crystal, case, method, remark, total spin moment in charge state 0 [μB], "d(H–Si), shortest bond of the H atom, q = 0 [angstrom]", "atomic charge of H in the intrinsic atomic orbital basis, charge state 0 [e]", "largest atomic Hirshfeld spin population, on Si, charge state 0 [μB]"
H at an O vacancy near the interface of SiO2 with the polar faces of 4H-SiC, "depth 5.0 Å in a-SiO2 from interface 1, on Si-face 4H-SiC (0001)", HSE06, one site in one model, 1, 1.456, -0.16, 0.64